Computed values

- Ta2RhPd in #123: DFT-HSE06 wavenumber of the lowest-lying optical phonon at the Brillouin zone centre (negative if imaginary) 102.2 cm⁻¹
- Cd3ZnO4 in P-43m, -1% biaxial strain in the (110) plane: MACE-MPA-0+D3(BJ) (machine-learned potential) wavenumber of the lowest-lying optical phonon at the Brillouin zone centre (negative if imaginary) 66.27 cm⁻¹
- NbPt in #51, +1.6% strain applied along the [001] axis: SevenNet-0 (machine-learned potential) wavenumber of the lowest-lying optical phonon at the Brillouin zone centre (negative if imaginary) 61.10 cm⁻¹
- TiCoPtGa in #119, under an applied pressure of 4 GPa: DFT-r2SCAN wavenumber of the lowest-lying optical phonon at the Brillouin zone centre (negative if imaginary) 137.4 cm⁻¹
- ScIn2Te2S2 in #8: DFT-r2SCAN wavenumber of the lowest-lying optical phonon at the Brillouin zone centre (negative if imaginary) 17.16 cm⁻¹
- lithium scandate in #122: r²SCAN+D3(BJ) wavenumber of the lowest-lying optical phonon at the Brillouin zone centre (negative if imaginary) 206.3 cm⁻¹, average electronic part of the relative permittivity 3.370, mean long-wavelength refractive index 1.836, ne − no 0.084
- Mn2Ge in #194: SevenNet-0 (machine-learned potential) wavenumber of the lowest-lying optical phonon at the Brillouin zone centre (negative if imaginary) -105.4 cm⁻¹
- CsSbSTe in R3m: GAM wavenumber of the lowest-lying optical phonon at the Brillouin zone centre (negative if imaginary) -60.15 cm⁻¹, average electronic part of the relative permittivity 9.966, mean long-wavelength refractive index 3.157
- PtZn2 in #164, lattice fixed to that of PtAu2: DFT-r2SCAN wavenumber of the lowest-lying optical phonon at the Brillouin zone centre (negative if imaginary) 59.57 cm⁻¹
- Mg2Zn3Se5 in R3m: DFT-r2SCAN wavenumber of the lowest-lying optical phonon at the Brillouin zone centre (negative if imaginary) 36.02 cm⁻¹, average lattice thermal conductivity at room temperature 12.17 W m-1 K-1, κ_lat ⊥ c at room temperature 13.69 W m-1 K-1, direction-averaged lattice contribution to the thermal conductivity at room temperature with every element isotopically pure 12.94 W m-1 K-1
- HfTaGaC in #164, -1% biaxial strain parallel to (11-20): PET-MAD-S 1.6 (machine-learned potential) wavenumber of the lowest-lying optical phonon at the Brillouin zone centre (negative if imaginary) 60.88 cm⁻¹
- VRh in Pmma, on the lattice of CrRh: SevenNet-l3i5 (machine-learned potential) wavenumber of the lowest-lying optical phonon at the Brillouin zone centre (negative if imaginary) 54.89 cm⁻¹
- Li3TaTe4 in #215: DFT-r2SCAN wavenumber of the lowest-lying optical phonon at the Brillouin zone centre (negative if imaginary) 35.13 cm⁻¹, average lattice thermal conductivity at room temperature 1.181 W m-1 K-1, direction-averaged lattice contribution to the thermal conductivity at room temperature with every element isotopically pure 1.194 W m-1 K-1
- RbMgTlF4 in I4mm, -1.2% biaxial strain in the (001) plane: r²SCAN+D4 wavenumber of the lowest-lying optical phonon at the Brillouin zone centre (negative if imaginary) 56.51 cm⁻¹, average electronic part of the relative permittivity 2.664, mean long-wavelength refractive index 1.632, ne − no -0.060
- MgGa2SiN4 in #121, under an applied pressure of 3 GPa: DFT-r2SCAN wavenumber of the lowest-lying optical phonon at the Brillouin zone centre (negative if imaginary) 214.4 cm⁻¹, average electronic part of the relative permittivity 4.745, mean long-wavelength refractive index 2.178, ne − no 0.017
- CdBe3S3Se in #25, -3% strain applied along the [100] axis: DFT (LDA) wavenumber of the lowest-lying optical phonon at the Brillouin zone centre (negative if imaginary) 67.75 cm⁻¹
- Hf4TaW3Si4 in #121, -2.25% biaxial strain parallel to (001): DFT-PBEsol wavenumber of the lowest-lying optical phonon at the Brillouin zone centre (negative if imaginary) -37.33 cm⁻¹
- rock-salt CaO in Fm-3m, +0.8% biaxial strain in the (111) plane: N12 wavenumber of the lowest-lying optical phonon at the Brillouin zone centre (negative if imaginary) 256.8 cm⁻¹, average electronic part of the relative permittivity 3.687, mean long-wavelength refractive index 1.920, ne − no -0.006; vs observed: unstrained CaO (Fm-3m): electronic permittivity 3.4 (square of refractive index); unstrained CaO (cubic, Fm-3m): refractive index 1.837 (293 K)
- InGa3P3As in #38: MACE-MPA-0+D3(BJ) (machine-learned potential) wavenumber of the lowest-lying optical phonon at the Brillouin zone centre (negative if imaginary) 63.60 cm⁻¹
- Ta2Si in I4/mcm, +3% biaxial strain in the (001) plane, other dimensions held: DFT-HSE06 wavenumber of the lowest-lying optical phonon at the Brillouin zone centre (negative if imaginary) 105.9 cm⁻¹
- γ-germanium(IV) nitride, +2% strain applied along the [001] axis: Hartree-Fock wavenumber of the lowest-lying optical phonon at the Brillouin zone centre (negative if imaginary) 158.5 cm⁻¹
- La3O4Br in #123: DFT-PBEsol wavenumber of the lowest-lying optical phonon at the Brillouin zone centre (negative if imaginary) 28.58 cm⁻¹, average electronic part of the relative permittivity 4.528, mean long-wavelength refractive index 2.128, ne − no -0.167
- Ba2MgSb2 in #36: DFT-PBEsol wavenumber of the lowest-lying optical phonon at the Brillouin zone centre (negative if imaginary) 49.03 cm⁻¹
- FePtNi10 in #12, -0.8% strain applied along the [010] axis: EAM (force field) wavenumber of the lowest-lying optical phonon at the Brillouin zone centre (negative if imaginary) 85.07 cm⁻¹
- Tl2H2I3Br in #42, +1% biaxial strain in (001), no Poisson relaxation: DFT-r2SCAN wavenumber of the lowest-lying optical phonon at the Brillouin zone centre (negative if imaginary) 17.29 cm⁻¹
- SiAsS in P-1: r²SCAN+D3(BJ) wavenumber of the lowest-lying optical phonon at the Brillouin zone centre (negative if imaginary) 115.7 cm⁻¹
- FeNiF6 in #148: PET-OMat-S (machine-learned potential) wavenumber of the lowest-lying optical phonon at the Brillouin zone centre (negative if imaginary) 125.0 cm⁻¹
- Ta2GaC MAX phase, +2.4% strain applied along the [1-100] axis: DFT-HSE06 wavenumber of the lowest-lying optical phonon at the Brillouin zone centre (negative if imaginary) 64.06 cm⁻¹
- BaAg4Sb2 in R-3m, on the lattice of SrAg4Sb2: DFT-r2SCAN wavenumber of the lowest-lying optical phonon at the Brillouin zone centre (negative if imaginary) 40.15 cm⁻¹
- hcp ruthenium metal in #194: DFT-PBEsol (remark: doubtful: the k-mesh, or the interpolation on it, may be too coarse) wavenumber of the lowest-lying optical phonon at the Brillouin zone centre (negative if imaginary) 199.8 cm⁻¹
- MgZnO2 in #141: DFT-PBEsol wavenumber of the lowest-lying optical phonon at the Brillouin zone centre (negative if imaginary) 157.1 cm⁻¹, average lattice thermal conductivity at room temperature 14.05 W m-1 K-1, κ_lat ⊥ c at room temperature 14.48 W m-1 K-1, direction-averaged lattice contribution to the thermal conductivity at room temperature with every element isotopically pure 14.22 W m-1 K-1
- zinc hexafluorotitanate in #225, +3% biaxial strain in (001), no Poisson relaxation: DFT-PBEsol wavenumber of the lowest-lying optical phonon at the Brillouin zone centre (negative if imaginary) 64.87 cm⁻¹, average electronic part of the relative permittivity 2.476, mean long-wavelength refractive index 1.574, ne − no -0.004